{"compound": "TaCoRh", "space_group": "C2/m", "method": "PET-OMat-S (machine-learned potential)", "shear modulus (Hill average) [GPa]": 92.92, "Young's modulus (Hill average) [GPa]": 246.3, "Poisson's ratio (Hill average)": 0.325, "longitudinal speed of sound in a polycrystal [km/s]": 5.157, "transverse speed of sound in a polycrystal [km/s]": 2.625, "elastic Debye temperature [K]": 362.8}
{"compound": "Mg4SSeTe2", "space_group": "Cm", "method": "SevenNet-0 (machine-learned potential)", "shear modulus (Hill average) [GPa]": 15.48, "Young's modulus (Hill average) [GPa]": 41.08, "Poisson's ratio (Hill average)": 0.327, "longitudinal speed of sound in a polycrystal [km/s]": 4.285, "transverse speed of sound in a polycrystal [km/s]": 2.174, "elastic Debye temperature [K]": 235.1}
{"compound": "Ag₂Te", "space_group": "P2₁2₁2₁", "method": "r²SCAN", "shear modulus (Hill average) [GPa]": 16.33, "Young's modulus (Hill average) [GPa]": 44.64, "Poisson's ratio (Hill average)": 0.366, "longitudinal speed of sound in a polycrystal [km/s]": 3.081, "transverse speed of sound in a polycrystal [km/s]": 1.414}
{"compound": "CdHg₂S₂Se", "space_group": "Cmc2₁", "method": "GGA-PBEsol", "shear modulus (Hill average) [GPa]": 15.27, "Young's modulus (Hill average) [GPa]": 42.04, "Poisson's ratio (Hill average)": 0.377, "longitudinal speed of sound in a polycrystal [km/s]": 3.341, "transverse speed of sound in a polycrystal [km/s]": 1.485, "elastic Debye temperature [K]": 167.8}
{"compound": "Zr₃Pt", "space_group": "Pm3̄n", "method": "SevenNet-0 (machine-learned potential)", "shear modulus (Hill average) [GPa]": 10.92, "Young's modulus (Hill average) [GPa]": 31.81, "elastic constant C11 [GPa]": 136.9, "elastic constant C12 [GPa]": 114.9, "elastic constant C44 [GPa]": 10.85, "Poisson's ratio (Hill average)": 0.457}
{"compound": "Mg3Zn3S2Se2Te2", "space_group": "C2", "method": "GGA-PBEsol", "shear modulus (Hill average) [GPa]": 20.34, "Young's modulus (Hill average) [GPa]": 54.14, "highest zone-centre vibration of the computed cell [cm⁻¹]": 324.2, "energy of mixing from Mg3SSeTe and Zn3SSeTe in the Imm2 structure [meV/atom]": -10.98, "Poisson's ratio (Hill average)": 0.331, "longitudinal speed of sound in a polycrystal [km/s]": 4.405}
{"compound": "Ag2NaTa3O9", "space_group": "P-3m1", "method": "MACE-MPA-0+D3(BJ) (machine-learned potential)", "shear modulus (Hill average) [GPa]": 92.73, "Young's modulus (Hill average) [GPa]": 240.8, "elastic constant C11 [GPa]": 314.9, "elastic constant C12 [GPa]": 129.2, "elastic constant C13 [GPa]": 154.0, "elastic constant C33 [GPa]": 286.4}
{"compound": "SrRu2GeP", "space_group": "I4mm", "method": "PET-OMat-S (machine-learned potential)", "shear modulus (Hill average) [GPa]": 58.91, "Young's modulus (Hill average) [GPa]": 139.8, "elastic constant C11 [GPa]": 201.7, "elastic constant C12 [GPa]": 68.01, "elastic constant C13 [GPa]": 35.86, "elastic constant C33 [GPa]": 75.61}
{"compound": "Na3Sr3P2Sb", "space_group": "P-62m", "method": "PET-OMat-S (machine-learned potential)", "shear modulus (Hill average) [GPa]": 25.76, "Young's modulus (Hill average) [GPa]": 61.66, "elastic constant C11 [GPa]": 63.68, "elastic constant C12 [GPa]": 15.85, "elastic constant C13 [GPa]": 17.65, "elastic constant C33 [GPa]": 76.54}
{"compound": "FeCoNi₂", "space_group": "P4/mmm", "method": "MACE-MPA-0 (machine-learned potential)", "shear modulus (Hill average) [GPa]": 97.96, "Young's modulus (Hill average) [GPa]": 252.4, "elastic constant C11 [GPa]": 276.3, "elastic constant C12 [GPa]": 173.0, "elastic constant C13 [GPa]": 147.0, "elastic constant C33 [GPa]": 302.9}
{"compound": "La2AgCu", "space_group": "P4/mmm", "method": "PET-OMat-S (machine-learned potential)", "shear modulus (Hill average) [GPa]": 18.61, "Young's modulus (Hill average) [GPa]": 49.69, "elastic constant C11 [GPa]": 75.90, "elastic constant C12 [GPa]": 38.92, "elastic constant C13 [GPa]": 38.15, "elastic constant C33 [GPa]": 70.27}
{"compound": "KNbS₃", "space_group": "R3̄", "method": "GGA-PBEsol", "shear modulus (Hill average) [GPa]": 13.40, "Young's modulus (Hill average) [GPa]": 34.53, "elastic constant C11 [GPa]": 73.10, "elastic constant C12 [GPa]": 34.98, "elastic constant C13 [GPa]": 12.11}
{"compound": "IrCd₂", "space_group": "Fm3̄m", "method": "MACE-MPA-0 (machine-learned potential)", "shear modulus (Hill average) [GPa]": 22.37, "Young's modulus (Hill average) [GPa]": 62.13, "elastic constant C11 [GPa]": 119.2, "elastic constant C12 [GPa]": 80.12, "elastic constant C44 [GPa]": 24.49, "Poisson's ratio (Hill average)": 0.389}
{"compound": "TiV2", "space_group": "Cmmm", "method": "PET-OMat-S (machine-learned potential)", "shear modulus (Hill average) [GPa]": 33.04, "Young's modulus (Hill average) [GPa]": 91.82, "Poisson's ratio (Hill average)": 0.390, "longitudinal speed of sound in a polycrystal [km/s]": 5.699, "transverse speed of sound in a polycrystal [km/s]": 2.423, "elastic Debye temperature [K]": 332.6}
{"compound": "Ra2YSbO6", "space_group": "Fm-3m", "method": "GGA-PBEsol", "shear modulus (Hill average) [GPa]": 82.69, "Young's modulus (Hill average) [GPa]": 206.9, "Poisson's ratio (Hill average)": 0.251, "longitudinal speed of sound in a polycrystal [km/s]": 5.484, "transverse speed of sound in a polycrystal [km/s]": 3.163}
{"compound": "TiNiSi₂", "space_group": "P4/nmm", "method": "PET-OMat-S (machine-learned potential)", "shear modulus (Hill average) [GPa]": 93.55, "Young's modulus (Hill average) [GPa]": 228.4, "elastic constant C11 [GPa]": 241.4, "elastic constant C12 [GPa]": 116.1, "elastic constant C13 [GPa]": 79.17, "elastic constant C33 [GPa]": 205.5}
{"compound": "TiTaWRu", "space_group": "P4mm", "method": "MACE-MPA-0 (machine-learned potential)", "shear modulus (Hill average) [GPa]": 104.2, "Young's modulus (Hill average) [GPa]": 272.0, "elastic constant C11 [GPa]": 400.8, "elastic constant C12 [GPa]": 145.7, "elastic constant C13 [GPa]": 140.8, "elastic constant C33 [GPa]": 440.3}
{"compound": "CaZn₂O₃", "space_group": "Immm", "method": "rigid-ion Morse (force field)", "shear modulus (Hill average) [GPa]": 60.73, "Young's modulus (Hill average) [GPa]": 159.1, "Poisson's ratio (Hill average)": 0.310, "longitudinal speed of sound in a polycrystal [km/s]": 6.365, "transverse speed of sound in a polycrystal [km/s]": 3.339, "elastic Debye temperature [K]": 498.1}
{"compound": "Hg₂PI₂", "space_group": "P1̄", "method": "PET-OMat-S+D3(BJ) (machine-learned potential)", "shear modulus (Hill average) [GPa]": 8.54, "Young's modulus (Hill average) [GPa]": 21.75, "Poisson's ratio (Hill average)": 0.273, "longitudinal speed of sound in a polycrystal [km/s]": 1.966, "transverse speed of sound in a polycrystal [km/s]": 1.099, "elastic Debye temperature [K]": 114.5}
{"compound": "Sr₂TiPbO₆", "space_group": "C2/m", "method": "MACE-MPA-0 (machine-learned potential)", "shear modulus (Hill average) [GPa]": 59.67, "Young's modulus (Hill average) [GPa]": 156.4, "Poisson's ratio (Hill average)": 0.311, "longitudinal speed of sound in a polycrystal [km/s]": 5.843, "transverse speed of sound in a polycrystal [km/s]": 3.061, "elastic Debye temperature [K]": 425.7}
{"compound": "Y₆In₂GaP₃", "space_group": "C2/m", "method": "PET-OMat-S (machine-learned potential)", "shear modulus (Hill average) [GPa]": 34.37, "Young's modulus (Hill average) [GPa]": 86.34, "highest zone-centre vibration of the computed cell [cm⁻¹]": 304.0, "energy of mixing from Y2InP and Y2GaP in the R-3m structure [meV/atom]": 10.70, "Poisson's ratio (Hill average)": 0.256, "longitudinal speed of sound in a polycrystal [km/s]": 4.586}
{"compound": "Ga₃B₃As₄Sb₂", "space_group": "P3m1", "method": "GGA-PBEsol", "shear modulus (Hill average) [GPa]": 48.62, "Young's modulus (Hill average) [GPa]": 121.7, "elastic constant C11 [GPa]": 140.8, "elastic constant C12 [GPa]": 47.07, "elastic constant C13 [GPa]": 43.57, "elastic constant C33 [GPa]": 190.2}
{"compound": "MoCuAl", "space_group": "Imma", "method": "EAM (force field)", "shear modulus (Hill average) [GPa]": 50.71, "Young's modulus (Hill average) [GPa]": 135.8, "Poisson's ratio (Hill average)": 0.339, "longitudinal speed of sound in a polycrystal [km/s]": 5.475, "transverse speed of sound in a polycrystal [km/s]": 2.702, "elastic Debye temperature [K]": 367.4}
{"compound": "Cu₂MoBr₆", "space_group": "R3̄", "method": "HSE06+D3(BJ)", "shear modulus (Hill average) [GPa]": 10.75, "Young's modulus (Hill average) [GPa]": 28.26, "elastic constant C11 [GPa]": 53.89, "elastic constant C12 [GPa]": 27.89, "elastic constant C13 [GPa]": 9.51, "elastic constant C33 [GPa]": 36.93}
{"compound": "CaLiAl", "space_group": "P6̄2m", "method": "PET-OMat-S (machine-learned potential)", "remark": "doubtful: it relaxed to a cell whose proportions differ from the given one's by over 8%", "shear modulus (Hill average) [GPa]": 9.00, "Young's modulus (Hill average) [GPa]": 24.39, "elastic constant C11 [GPa]": 38.36, "elastic constant C12 [GPa]": 29.07, "elastic constant C13 [GPa]": 22.80, "elastic constant C33 [GPa]": 30.42}
{"compound": "θ-TaN", "method": "PET-OMAD-S (machine-learned potential)", "shear modulus (Hill average) [GPa]": 200.3, "Young's modulus (Hill average) [GPa]": 495.6, "elastic constant C11 [GPa]": 564.3, "elastic constant C12 [GPa]": 181.1, "elastic constant C13 [GPa]": 160.4, "elastic constant C33 [GPa]": 706.5, "experiment": "TaN (hexagonal): Young's modulus 590 GPa"}
{"compound": "V₄WOs", "space_group": "Cmmm", "method": "PET-OMat-S (machine-learned potential)", "shear modulus (Hill average) [GPa]": 96.41, "Young's modulus (Hill average) [GPa]": 254.2, "Poisson's ratio (Hill average)": 0.318, "longitudinal speed of sound in a polycrystal [km/s]": 5.606, "transverse speed of sound in a polycrystal [km/s]": 2.893, "elastic Debye temperature [K]": 401.3}
{"compound": "ordered Sr₀.₅Ca₀.₅O", "space_group": "I4₁/amd", "method": "PET-OMat-S+D3(BJ) (machine-learned potential)", "shear modulus (Hill average) [GPa]": 65.50, "Young's modulus (Hill average) [GPa]": 161.1, "energy relative to the R-3m structure [meV/atom]": 7.04, "Poisson's ratio (Hill average)": 0.230, "longitudinal speed of sound in a polycrystal [km/s]": 6.609, "transverse speed of sound in a polycrystal [km/s]": 3.914}
{"compound": "La₂Zn₃Ge", "space_group": "Pmm2", "method": "PET-MAD-S 1.6 (machine-learned potential)", "shear modulus (Hill average) [GPa]": 27.96, "Young's modulus (Hill average) [GPa]": 72.93, "Poisson's ratio (Hill average)": 0.304, "longitudinal speed of sound in a polycrystal [km/s]": 3.906, "transverse speed of sound in a polycrystal [km/s]": 2.073, "elastic Debye temperature [K]": 241.7}
{"compound": "Y₂AsTe", "space_group": "R3̄m", "method": "PET-MAD-S 1.6 (machine-learned potential)", "shear modulus (Hill average) [GPa]": 37.26, "Young's modulus (Hill average) [GPa]": 92.54, "elastic constant C11 [GPa]": 108.7, "elastic constant C12 [GPa]": 29.45, "elastic constant C13 [GPa]": 41.25, "elastic constant C33 [GPa]": 96.49}
{"compound": "Sc2Mn3Fe", "space_group": "R-3m", "method": "SevenNet-0 (machine-learned potential)", "shear modulus (Hill average) [GPa]": 45.31, "Young's modulus (Hill average) [GPa]": 123.9, "elastic constant C11 [GPa]": 219.5, "elastic constant C12 [GPa]": 133.5, "elastic constant C13 [GPa]": 119.3, "elastic constant C33 [GPa]": 220.9}
{"compound": "BaYPd₂Al₄", "space_group": "Amm2", "method": "PET-OMAD-S (machine-learned potential)", "shear modulus (Hill average) [GPa]": 34.69, "Young's modulus (Hill average) [GPa]": 89.10, "Poisson's ratio (Hill average)": 0.284, "longitudinal speed of sound in a polycrystal [km/s]": 4.616, "transverse speed of sound in a polycrystal [km/s]": 2.534, "elastic Debye temperature [K]": 304.8}